DFT results

Within DFT-r2SCAN, the ThBi<sub>2</sub> (100) surface [P4/nmm] (11.3-Å-thick slab) is found to have a mean nearest-neighbour distance of 3.210 angstrom, a slab thickness between the outermost nuclei of 9.355 angstrom and a smallest interatomic separation of 3.122 angstrom.
the PbSnSe<sub>2</sub> (100) surface [P4/nmm] (4.3-Å-thick slab) was studied in DFT-PBE, where its mean nearest-neighbour distance equals 2.818 angstrom, its slab thickness between the outermost nuclei equals 2.021 angstrom and its smallest interatomic separation equals 2.792 angstrom.
the Hg<sub>2</sub>SeTe (11-20) surface [P3m1] (8.9-Å-thick slab) was studied in DFT (LDA), where its mean nearest-neighbour distance equals 2.631 angstrom, its slab thickness between the outermost nuclei equals 7.393 angstrom and its smallest interatomic separation equals 2.571 angstrom.
Within DFT (LDA), the (10-10) surface of wurtzite AlAs [P63mc] (13.8 Å film) is found to have a mean nearest-neighbour distance of 2.412 angstrom, a slab thickness between the outermost nuclei of 11.97 angstrom and a smallest interatomic separation of 2.342 angstrom.